## ScTiHf2Pd12 (space group I4/mmm)
vdW-DF2 results
remark: doubtful: it includes the strain energy of another functional's geometry
energy relative to the composition-weighted average of ScHfPd6 and TiHfPd6 in their P4/mmm forms: -8.428 meV atom⁻¹